Q: What does r²SCAN give for F_N–P_N in GaN (charge +2, Cs symmetry, local vibrational mode: the 3rd highest of 4, in a phonon gap)?
A: The mode kinetic energy fraction on the defect P is 0.72, the greater of the fractional contributions to the mode kinetic energy from the 2 Ga neighbours 2.23 Å away from the P of the defect is 0.07, the mode KE fraction on one Ga (2.20 Å from defect P) is 0.06, the mode KE fraction on one Ga (2.18 Å from defect P) is 0.06, the mode KE fraction on one Ga at 2.23 Å from defect P (lower of 2 values) is 0.05 and the vibration angle of the defect's P atom with respect to the c-axis is 52 °.